Simulation summary

| Crystal | Space group | Case | Method | Result | experimental value |
|---|---|---|---|---|---|
| Rh2CoPtAl4 | P4/mmm | - | MACE-MPA-0 (machine-learned potential) | lowest ω<sub>opt</sub>(Γ) (< 0 if imaginary) 57.46 cm-1 | - |
| orthorhombic Hg<sub>2</sub>MgSTe<sub>2</sub> | Imm2 | uniaxial strain ε = -1% along [100] | MACE-MPA-0 (machine-learned potential) | strain energy 0.461 meV atom⁻¹; σ (uniaxial, tension positive) -0.447 GPa | - |
| monoclinic MnPdAs<sub>2</sub>O<sub>7</sub> | C2/c | - | PBE+U | atomic volume 15 Å3/atom | - |
| trigonal BeCd<sub>3</sub>S<sub>2</sub>Se<sub>2</sub> | P3m1 | ε<sub>biax</sub> = +1% in the (11-20) plane, all other strains zero | PBEsol | electron effective mass 0.12 m0 | - |
| orthorhombic GaB<sub>5</sub>As<sub>6</sub> | Pmm2 | uniaxial strain ε = -3% along [001] | PBEsol | atomic volume 15 Å3/atom | - |
| orthorhombic Mo<sub>2</sub>HfTiO<sub>8</sub> | Immm | same cell size and shape as Zr<sub>2</sub>HfTiO<sub>8</sub> | PBE | magnetic moment 0.3 μB/atom | - |
| hexagonal GaBi | P6<sub>3</sub>/mmc | - | PBE | density 8.570 g/cm^3; avg. NN distance r<sub>NN</sub> 3.013 Å; unit-cell edge length a 4.050 Å; c-axis length 7.605 Å; shortest distance between bismuth and a neighbouring atom 3.013 Å | - |
| tetragonal Rb<sub>2</sub>FBr | P4/mbm | uniaxial strain ε = -0.5% along [100] | MACE-MPA-0 (machine-learned potential) | strain energy 0.067 meV atom⁻¹; σ (uniaxial, tension positive) -0.138 GPa | - |
| LaBiS3 | P3m1 | - | HSE06@PBE | calculated band gap 2.3 eV | - |
| wurtzite SiC | - | - | GW (G0W0@PBE) | calculated minimum direct band gap 4.954 eV | SiC (3C, F-43m): smallest direct gap = 6.0 eV (298 K) |
| monoclinic AgCu<sub>7</sub>O<sub>4</sub> | P2/m | - | PBE | calculated band gap 0.6 eV | - |
| rhombohedral ordered NiGe<sub>0.25</sub>Si<sub>0.75</sub> | R3 | ε<sub>biax</sub> = +1% in the (0001) plane, all other strains zero | r2SCAN | DOS near E<sub>F</sub> (about ±0.2 eV) 0.340 states/eV per atom | - |